First-principles data

Compound & Symmetry & Case & Method & on-site spring constant k$_{min}$ of gold in the most compliant direction [eV/Å²] & Middle eigenvalue of the on-site force-constant matrix of Au [eV/Å²] & Au self-force constant along the stiffest principal axis [eV/Å²] \\
\hline
zinc-blende InP & F-43m & interstitial Au, charge +1 & DFT-r2SCAN & 1.7 & 5.6 & 5.6 \\